Simulation summary

We ran HSEsol on Co3Ga2V (space group No. 123) and found that its N(E) within ~0.2 eV of EF is 0.358 states/eV per atom, its Voigt–Reuss–Hill shear modulus is 92.89 GPa, its polycrystalline Young's modulus (Hill) is 246.8 GPa, its elastic constant C11 is 310.2 GPa, its elastic constant C12 is 223.7 GPa and its elastic constant C13 is 181.7 GPa.
We ran rVV10 on CuHfIr (space group No. 63) (remark: doubtful: it includes the strain energy of another functional's geometry) and found that its formation energy per atom is -0.60 eV per atom.
We ran PBEsol on RuRh2Pt (space group I-4m2) (+1.5% uniaxial strain along [001]) and found that its lowest optical phonon frequency at Γ (imaginary shown as negative) is 158.5 cm-1.
When GaN2Y (space group No. 160) is calculated with PET-OMat-S (machine-learned potential) (remark: without LO-TO splitting), the highest-frequency Γ mode without LO–TO splitting is 651 cm-1.
When AlB2N3 (space group No. 186) (at a pressure of 12 GPa) is calculated with LDA, the mean atomic volume is 7.0 Å3/atom.
When CdRu2Y3 (space group No. 123) is calculated with PBEsol, the formation energy per atom is -0.34 eV per atom.
We ran mBEEF on Al2IrPt (space group No. 47) and found that its mean atomic volume is 13.6 Å3/atom.
When AlCuNi2 (space group No. 225) is calculated with EAM (force field), the Voigt–Reuss–Hill shear modulus is 30.53 GPa, the polycrystalline Young's modulus (Hill) is 82.62 GPa, the relative total energy (P4/mmm phase taken as zero) is 21.45 meV atom⁻¹ and the Poisson's ratio (Voigt–Reuss–Hill average) is 0.353.